Computed values

## Mg₂Pd₂Sn (space group No. 166)
r²SCAN results
net magnetic moment μ: 0.00 μ_B/atom

## SrCa₂C₃S (space group No. 4), spin polarisation off
r²SCAN results
formation energy per atom: -0.81 eV per atom

## K₃TlF₄ (space group No. 221)
LDA, of the electrons alone results
index of refraction (n): 1.665
double refraction: 0.000

## K₂Mg₂H₃F₃ (space group No. 166)
r²SCAN+rVV10 results
crystal density: 2.48 g/cm3
E_hull (compound itself excluded from the hull): 14 meV atom⁻¹
atomization energy per atom: 3.50 eV per atom